Computed values

| crystal | case | theory | zero-point energy correction to the activation energy from the adsorbed state [eV] | zero-point energy correction to the transition-state energy relative to the separated reactants [eV] | zero-point correction to the co-adsorption energy of both molecules before reaction [eV] | zero-point vibrational contribution to the energy of reaction, from isolated reactants to isolated products [eV] |
|---|---|---|---|---|---|---|
| hydroxylated α-cristobalite SiO2(101) with 4.9 single silanols per nm² | reaction O-Fe(C5H5)* + H2O + H2O → O-Fe(OH)* + CpH + H2O (co-reactant's ligand exchange; following O-H* + FeCp2 → O-Fe(C5H5)* + CpH; the grafted Fe is bonded to one O and one OH of the surface), 1.63 nm² supercell | r2SCAN+rVV10 | -0.14 | 0.07 | 0.21 | 0.02 |